Simulation summary

BaGeMn4Se3 in Amm2, #38 by r2SCAN meta-GGA => magnetic moment per atom 0.00 μ_B/atom
LiTe2Y in P-3m1, #164 by HSE06 hybrid DFT => calculated minimum vertical gap between the valence and conduction bands 1.78 eV
CaLaN2Ni in Cmcm, #63 by r2SCAN meta-GGA => mean atomic volume 17.2 Å³/atom
LaNb3O6 in Cm, #8 by G0W0 from r²SCAN, before the exciton => calculated G₀W₀ quasiparticle gap (excitonic effects neglected) 2.05 eV
CuOSeY in P4/mmm, #123 by r²SCAN+rVV10 => ρ 6.23 g/cm³, E_coh per atom 5.69 eV/atom
lanthanum magnesium titanate in P2_1/c, #14 by r²SCANh => enthalpy of formation -3.60 eV/atom
B2GdPt8Sr in P6/mmm, #191 by r2SCAN meta-GGA => magnetic moment per atom 0.59 μ_B/atom
BeHf5Te2 in I4/mcm, #140 by r²SCAN+rVV10 => magnetic moment per atom 0.00 μ_B/atom
LuBi in Pm-3m by r2SCAN meta-GGA => mean atomic volume 27.8 Å³/atom
F6GaTi in P-1, #2 by r²SCAN+U => max. atomic moment 0.72 μB, saturation magnetic polarisation Js 0.12 T, energy advantage of parallel spin alignment over the best alternative arrangement 0.0 meV per magnetic atom
KCoCl4 in C2/c by r2SCAN meta-GGA => ρ 2.56 g/cm³, energy above the convex hull of competing phases 44 meV per atom, E_coh per atom 3.10 eV/atom
N2SrZr in R-3m, #166 by r2SCAN meta-GGA => ρ 5.89 g/cm³, energy above the convex hull of competing phases 7 meV per atom